DFT results

* bare Mo(110) surface versus an amorphous Si3N4 surface with 4.3 NH2 per nm² and 4.3 NH per nm², initial uptake of MoOF4 after the inhibitor bis(dimethylamino)dimethylsilane (100 Pa; a layer with a one-molecule gap in each cell wherever it stays), precursor gas at 10 Pa: transition-state theory on r2SCAN+rVV10 (no better than guessing on published processes) (remark: this method missed its lab check on sticking probabilities; first steps on ideal surfaces, not a film's selectivity; one patch of a glass that a learned potential made; the slab has a lower form; this approach missed its lab check on selectivity; uptake on Mo(110) is rough) log10 of the Mo(110)/Si3N4 uptake rate ratio at 250 °C 0.0, log10 of the Mo(110)/Si3N4 uptake rate ratio at 400 °C 0.0, log10 of the Mo(110)/Si3N4 uptake rate ratio at 550 °C 0.1